Computed values

[r2SCAN meta-GGA] InRhSc₂ in Fm3̄m: calculated energy band gap = 0.00 eV
[G0W0 with spin-orbit coupling] AgLaTe₂ in P2/m: calculated energy band gap = 1.31 eV
[HSE06 hybrid DFT] CdYRbS₃ in Cmcm: calculated energy band gap = 3.70 eV
[HSE06 hybrid DFT] AgKP₂O₆ in P2₁/c: calculated energy band gap = 4.84 eV